Simulation summary

At the r²SCANh level, substitutional Gd on the Ba site in CsLi2BaBr5 in P4/mmm (on 1 of 4 sublattice sites) shows a computed maximum bandgap in the neighbourhood of the Fermi energy of 4.021 eV, a net spin magnetic moment per cell of 8 μ_B and a maximum local spin moment of 7.200 μ_B.
According to DFT-PBEsol, the CrFe3Sb4(10-10) surface in P-3m1 (d_slab = 3.4 Å) has a magnetization M of 1.36 μ_B/atom.
According to DFT-r2SCAN, Cd2HgSe3 in Imm2 has a unit cell dimension a of 4.353 angstrom, a unit-cell edge length b of 13.05 angstrom and a unit-cell edge length c of 6.142 angstrom.
At the vdW-DF2 level, the (10-10) surface of ScZrIn in P63/mmc (13.0 Å film) shows a workfunction of 3.87 eV.
At the DFT (LDA) level, MgGa2GeN4 in Amm2 shows a volume per atom of 11.3 Å³/atom.
At the DFT-HSE06 level, substitutional Sn on the Pb site in tetragonal PbTiO3 (on 1 of 8 sublattice sites) shows a computed maximum bandgap in the neighbourhood of the Fermi energy of 2.592 eV and a computed electronic gap between occupied and empty levels of 2.592 eV.
At the r²SCAN+D3(BJ) level, substitutional Ti on the Ga site in GaS in R-3m (7.14% Ti doping) shows a net spin magnetic moment per cell of 1 μ_B and a maximum local spin moment of 0.782 μ_B.
According to DFT-HSE06, Hf4RhPd in Cmmm (remark: doubtful: it includes the strain energy of another functional's geometry) has an E_f of -0.64 eV/atom.
At the PET-OMat-S (machine-learned potential) level, a neutral As-on-Be antisite defect in SrBeAsH in P4/nmm (32-atom simulation cell, with respect to the elemental phases) shows a formation enthalpy of 2.83 eV.
At the BEEF-vdW level, the (10-10) surface of ZrPd2Sb in P63/mmc (11.5 Å film) (remark: doubtful: it includes the strain energy of another functional's geometry) shows an E_surf of 1.44 J m⁻².
At the r²SCAN+rVV10+SOC level, substitutional Sb on the Ta site in TaWN2 in Cmc2_1 (on 1 of 8 sublattice sites) shows a near-Fermi-level density of states (DOS, window half-width ≈ 0.4 eV) of 0.344 states/eV per atom.
At the SevenNet-0 (machine-learned potential) level, Hf2FeIr2CoGa2 in P-4m2 shows an E_f of -0.64 eV/atom.
At the DFT-PBEsol level, a neutral Pd interstitial in Sr2PdIn2Sn4 in I4/mmm (36-atom cell, from the pure elements) shows a formation enthalpy of 0.03 eV.
At the r²SCAN+D3(BJ) level, the Ag4CuIn(110) surface in P4/mmm (d_slab = 6.3 Å) shows a workfunction of 4.37 eV.
At the DFT-r2SCAN level, Zr3TaWC5 in R3m shows a near-Fermi-level density of states (DOS, window half-width ≈ 0.4 eV) of 0.254 states/eV per atom.
At the SevenNet-l3i5 (machine-learned potential) level, the SrSnF6(001) surface in Fm-3m (d_slab = 13.1 Å) shows an E_surf of 0.33 J m⁻².
At the DFT-PBEsol level, Ba4Ni4SiGe7 in Cm shows a computed band-gap energy of 0.00 eV.
At the DFT-HSE06 level, the Hf2N(010) surface in Pnnm (d_slab = 10.9 Å) shows a workfunction of 3.63 eV.
At the DFT-PBEsol level, the Nb6Mo5Mn(001) surface in Immm (d_slab = 13.4 Å) shows a workfunction of 4.61 eV.
At the DFT-r2SCAN level, a neutral Ba vacancy in BaZnCr2O8 in R-3 (48-atom cell) shows a net spin magnetic moment per cell of 2 μ_B and a maximum local spin moment of 0.129 μ_B.
At the SevenNet-l3i5 (machine-learned potential) level, Rb2Co2NiS4 in Fmmm (remark: doubtful: it relaxed to a cell whose proportions differ from the given one's by over 8%; without LO-TO splitting) shows a highest Γ-point phonon frequency of 426 cm-1.
At the DFT-PBEsol level, SrLaY2Co in P4/mmm shows a near-Fermi-level density of states (DOS, window half-width ≈ 0.4 eV) of 1.208 states/eV per atom.
At the DFT (LDA) level, Zr3Ti2Ir3 in P63/mcm (remark: doubtful: it includes the strain energy of another functional's geometry) shows an E_f of -0.79 eV/atom.
According to DFT-PBEsol, the Y2ZrN3(10-10) surface in P-3m1 (d_slab = 11.6 Å) has an E_surf of 2.47 J m⁻².